r2SCAN+DMFT at 600 K with a fixed double counting, paramagnetic predicts that Be3Mn2Hf [P6/mmm, No. 191] (double counting: fixed, bands: r2scan, kelvin: 600) has a charge gap of the paramagnetic DMFT solution of 0.0 eV, a maximum single-axis long-lived local moment of the paramagnetic phase from DMFT of 0.95 μB and a maximum root-mean-square z component of the instantaneous local moment in DMFT of 2.18 μB. r2SCAN+rVV10 predicts that MgCu2SiTe4 [I-42m, No. 121] has a calculated E_gap of 1.02 eV. DFT (r2SCAN) gives InNiGe [P4/nmm, No. 129] an atomic volume of 17.3 Å^3/atom. hybrid DFT (HSE06) gives copper antimony diselenide [P3m1, No. 156] a calculated E_gap of 0.63 eV. When CuSbSe2 (Pnma) is measured, the band gap is 1.09 eV (approximate value). DFT (r2SCAN) gives the (100) face of Ni9Ge [P4/m, No. 83] an E_surf of 2.19 J m⁻². DFT (r2SCAN) predicts that SnCr6Ti6Ge5 [P21/m, No. 11] has a maximum magnetic moment on an individual atom of 2.83 μB, a saturation magnetization of 0.00 T and an absolute value of the spin polarization at EF of 0.00 %. DFT (r2SCAN) gives Al3AgO5 [P21/c, No. 14] an atomic volume of 10.0 Å^3/atom. DFT (r2SCAN) predicts that Co2BaGe2 [I4/mmm, No. 139] has a theoretical density of 6.59 g/cm3, an energy relative to competing phases of 53 meV atom⁻¹, an E_coh per atom of 4.18 eV atom⁻¹ and a D(EF) of 0.29 per eV per atom. DFT (r2SCAN) gives BaYZrPdAu [C2/m] an atomic volume of 26.1 Å^3/atom. DFT (r2SCAN) gives Y5C3P [R3] an atomic volume of 19.0 Å^3/atom. DFT (r2SCAN) predicts that the (0001) surface of La3Co8Tl2 [P-3m1] has an E_surf of 0.61 J m⁻². DFT (r2SCAN) gives Ga2Y [P6/mmm, No. 191] a net magnetization of 0.00 μ_B/atom. HSE06, with r2SCAN's spin-orbit correction predicts that Ga3CuP2S2 [P-4m2, No. 115] (light: 638, lifetime: 1, gap: HSE06, bands: semilocal) has a calculated absorber band gap in the cell of 1.90 eV. DFT (r2SCAN) gives the (100) face of germanium dioxide [P21/c, No. 14] an E_surf of 1.46 J m⁻². r2SCAN+rVV10 gives GeSiN2S [C2, No. 5] an atomic volume of 14.8 Å^3/atom. DFT (r2SCAN) predicts that TiWB2 [Pmc21] has a theoretical density of 10.25 g/cm3, an energy relative to competing phases of 17 meV atom⁻¹, an E_coh per atom of 7.08 eV atom⁻¹ and a D(EF) of 0.16 per eV per atom. DFT (r2SCAN) gives NbTi2Zr [P4/mmm, No. 123] a heat of formation of 0.10 eV atom⁻¹. r2SCAN+rVV10 predicts that WZrSe4 [P21/m, No. 11] has an atomic volume of 23.2 Å^3/atom. r2SCAN+rVV10 predicts that WLaO5 [P21/c, No. 14] has a heat of formation of -2.75 eV atom⁻¹. r2SCAN+DMFT at 600 K with a fixed double counting, paramagnetic gives Mn2La3N6 [I4/mmm, No. 139] (double counting: fixed, bands: r2scan, kelvin: 600) a charge gap of the paramagnetic DMFT solution of 0.0 eV, a maximum single-axis long-lived local moment of the paramagnetic phase from DMFT of 2.11 μB and a maximum root-mean-square z component of the instantaneous local moment in DMFT of 2.64 μB. DFT (r2SCAN) gives the (103) face of VThO4 [I41/a, No. 88] an E_surf of 1.06 J m⁻². r2SCAN+rVV10 predicts that Ta2Cu2Se5 [Cmcm, No. 63] has a heat of formation of -0.56 eV atom⁻¹. DFT (r2SCAN) predicts that Sc7Si3 [Pnma] (remark: the magnetic order is undecided) has a maximum magnetic moment on an individual atom of 0.15 μB, a saturation magnetization of 0.04 T, an absolute value of the spin polarization at EF of 30 % and an energy by which FM order is favored over the best competing order of 0.0 meV per magnetic atom. DFT (r2SCAN) predicts that Cs2KScF6 [Fm-3m] has an atomic volume of 19.3 Å^3/atom. BEEF-vdW predicts that Co2BPSe6 [R3, No. 146] (compare: mixture) (remark: relaxed again to a c axis 7% longer than its try's) has an E_f (BEEF-vdW) of -0.233 eV atom⁻¹, a BEEF-vdW ensemble spread in E_form of 0.060 eV atom⁻¹, a spread of ΔE = E − E(competing-phase mixture) of 25 meV atom⁻¹ and a proportion of ensemble members predicting it to be more stable than the competing-phase mixture of 67 %. DFT (r2SCAN) gives the (110) surface of Ag2HgZnF4 [I-42m] an E_surf of 0.05 J m⁻². r2SCAN+rVV10 predicts that TaC2O6 [Pbam] has a heat of formation of -1.91 eV atom⁻¹. PBEsol+DMFT at 600 K with a fixed double counting, paramagnetic predicts that Heusler SnCoCu2 (double counting: fixed, kelvin: 600) has a charge gap of the paramagnetic DMFT solution of 0.0 eV, an effective mass enhancement from dynamical mean-field theory of 3.90, a Sommerfeld parameter γ per f.u. in dynamical mean-field theory (DMFT) of 46.5 mJ/(mol K²), a maximum single-axis long-lived local moment of the paramagnetic phase from DMFT of 1.20 μB and a maximum root-mean-square z component of the instantaneous local moment in DMFT of 1.66 μB. r2SCAN+DMFT at 600 K with a fixed double counting, paramagnetic gives Sn4Pd3Fe2Ti3Hf [P42mc, No. 105] (double counting: fixed, bands: r2scan, kelvin: 600) a charge gap of the paramagnetic DMFT solution of 0.0 eV and a maximum single-axis long-lived local moment of the paramagnetic phase from DMFT of 0.76 μB. DFT (r2SCAN) gives FeZr3B4 [Pmmm, No. 47] (remark: the magnetic order is undecided) a net magnetization of 0.12 μ_B/atom. DFT (r2SCAN) predicts that the (010) face of AlNi3Mn4 [Imm2, No. 44] has an electron work function of 4.23 eV. DFT (r2SCAN) gives NiLaB [P21/c, No. 14] a heat of formation of -0.40 eV atom⁻¹.